First-principles data

Crystal & System & Method & Result \\
\hline
the second transition state in the aqueous cleavage of the Si-Si bond of Si(SiH3)F2-SiH3 (a cluster model of silicon) by water & 6 further explicit waters, in pure water, associative path; at this point: Si-Si breaks & B3LYP-D4/C-PCM & r(Si–Si_leaving) 3.445 Å; modulus of the imaginary frequency ω$_i$ 54 cm⁻¹ \\
the second transition state in the aqueous cleavage of the Si-Si bond of SiF3-Si(SiH3)(GeH3)2 (a cluster model of SiGe) by water & 3 further explicit waters, in pure water, associative path; at this point: Si-Si breaks and 2 H transfers & B3LYP-D4/C-PCM & r(Si–Si_leaving) 3.239 Å; modulus of the imaginary frequency ω$_i$ 111 cm⁻¹ \\
second transition state in the aqueous oxidation of the Si-Si bond of SiF3-Si(GeH3)3 (a cluster model of SiGe) by peracetic acid & 3 further explicit waters, etchant at 1 mol/L, multistep oxidation; at this point: Si-O forms, Si-Si breaks, O-O breaks and H transfer & B3LYP-D4/C-PCM & r(Si–Si_leaving) 2.419 Å; modulus of the imaginary frequency ω$_i$ 420 cm⁻¹ \\
third intermediate in the aqueous cleavage of the Si-Si bond of Si(SiH3)F2-SiH3 (a cluster model of silicon) by HF2⁻ & 4 further explicit waters, etchant at 1 mol/L, associative path; at this point: with the bond broken and a new group on the center & B3LYP-D4/C-PCM & r(Si–Si_leaving) 5.434 Å \\
second intermediate in the aqueous cleavage of the Si-Si bond of SiH(OH)-SiH2 in the ring SiH(OH)(SiH2)5 (a cluster model of amorphous silicon) by OH⁻ & 3 further explicit waters, etchant at 1 mol/L, associative path; at this point: with the bond broken and a new group on the center & B3LYP-D4/C-PCM & r(Si–Si_leaving) 4.221 Å \\
first transition state in the aqueous oxidation of the Si-Si bond of SiHF-Si on an edge of a ten-atom cage cut from silicon and capped with H, as on a (100) face (a cluster model of silicon) by peracetic acid with HF & 3 further explicit waters, etchant at 1 mol/L, its parts already together, multistep oxidation; at this point: Si-O forms and H transfer & B3LYP-D4/C-PCM & r(Si–Si_leaving) 2.350 Å; modulus of the imaginary frequency ω$_i$ 252 cm⁻¹; forming Si–O bond distance 2.306 Å; ∠(forming bond, bond to LG) 86 deg \\
the second transition state in the aqueous oxidation of the Si-Si bond of Si(OH)3-SiH2CH3 (a cluster model of carbon-doped silicon) by HO2⁻ & 3 further explicit waters, etchant at 1 mol/L, multistep oxidation; at this point: Si-O forms, Si-Si breaks, O-O breaks and H transfer & B3LYP-D4/C-PCM & r(Si–Si_leaving) 2.455 Å; modulus of the imaginary frequency ω$_i$ 430 cm⁻¹ \\
intermediate in the aqueous cleavage of the Si-Si bond of Si(OH)-Si at a corner of a ten-atom cage cut from silicon and capped with H, as on a (111) face (a cluster model of silicon) by water (helped by NH3) & 3 further explicit waters, etchant at 1 mol/L, direct path with no adduct; at this point: with the bond broken and a new group on the center & B3LYP-D4/C-PCM & r(Si–Si_leaving) 3.206 Å \\
the intermediate in the aqueous oxidation of the Si-Si bond of Si(OH)-Si at a corner of a ten-atom cage cut from silicon and capped with H, as on a (111) face (a cluster model of silicon) by H2O2 with HF & 3 further explicit waters, etchant at 1 mol/L, its parts already together, multistep oxidation; at this point: adduct & B3LYP-D4/C-PCM & r(Si–Si_leaving) 2.354 Å \\
the second transition state in the aqueous oxidation of the Si-Si bond of SiF3-SiH2PH2 (a cluster model of phosphorus-doped silicon) by HO2⁻ & 3 further explicit waters, etchant at 1 mol/L, multistep oxidation; at this point: 2 Si-O bonds form, Si-Si breaks, O-O breaks and H transfer & B3LYP-D4/C-PCM & r(Si–Si_leaving) 2.445 Å; modulus of the imaginary frequency ω$_i$ 406 cm⁻¹ \\